When ordered TiSi0.5Ge1.5 (C2) is calculated with MACE-MPA-0 (machine-learned potential), the cell volume per atom is 16 Å³ per atom. We ran GGA-PBE on NiPtSi2 (Pmc2_1) and found that its cell volume per atom is 14 Å³ per atom.